Formula & Space group & Case & Method & Remark & Defect formation energy relative to the lowest-energy N site at the Ti-rich limit where a native defect becomes spontaneous [eV] & Defect formation energy relative to the lowest-energy N site at the Si-rich limit where a native defect becomes spontaneous [eV] & Defect formation energy relative to the lowest-energy N site, with chemical potentials halfway between their extremes [eV] \\
\hline
titanium disilicide & Fddd & off-center N on Ti's site, with a the shortest axis and c the longest & DFT (r2SCAN) & not checked against measurements & 3.50 & 0.00 & 1.67 \\